DFT results

Q: What does RPA@r2SCAN give for hexagonal close-packed Pd?
A: The energy relative to the bcc structure is 10.54 meV/atom.

Q: What does vdW-DF3-opt2 give for Xe (P63/mmc)?
A: The energy relative to the bcc structure is -9.32 meV/atom.